Computed values

Crystal & System & Functional & Remark & log10 γ (reaction probability per gas-phase collision with the surface, no blocking by the layer, 300 °C) \\
\hline
reaction MoCp(CO)2(NO)* → MoCp(CO)2* + NO* on Mo(321) precovered with 10.8 H per nm² & slab area 1.67 × 10⁻¹⁴ cm² per cell & harmonic transition-state theory on r²SCAN+rVV10//rev-vdW-DF2 & the same calculation in rev-vdW-DF2 missed its lab check on clean surfaces' barriers; a lower path, on which other bonds change too, may exist; may be too fast, as any rise to the separated fragments isn't counted & 0.0 \\
reaction (CH$_3$)$_3$CNH$_2$* → CH$_3$C(CH$_2$)(CH$_3$)NH$_2$* + H* on Ru(0001) precovered with 1.3 hfac per nm² & 1.59 nm² cell, hfac: hexafluoroacetylacetonate & harmonic transition-state theory on rev-vdW-DF2 & this method missed its lab check on clean surfaces' barriers; any barrier to entering the layer is left out; may be too fast, as any rise to the separated fragments isn't counted & 0.0 \\
reaction Ir(C2H4)2(acac)* → Ir(C2H4)(acac)* + C2H4* on Ir(111) precovered with 7.4 O per nm² & 1.61 nm² cell, acac: acetylacetonate & harmonic transition-state theory on optB88-vdW//rev-vdW-DF2 & the same calculation in rev-vdW-DF2 missed its lab check on clean surfaces' barriers; any barrier to entering the layer is left out; may be too fast, as any rise to the separated fragments isn't counted & -0.4 \\
dissociation of adsorbed CH$_3$CH$_2$OH into adsorbed CH$_3$CH$_2$O and H on Rh(111) at an EtCp precoverage of 1.9 nm⁻² & slab area 1.57 × 10⁻¹⁴ cm² per cell & harmonic transition-state theory on optB88-vdW//rev-vdW-DF2 & the same calculation in rev-vdW-DF2 missed its lab check on clean surfaces' barriers; any barrier to entering the layer is left out & -2.2 \\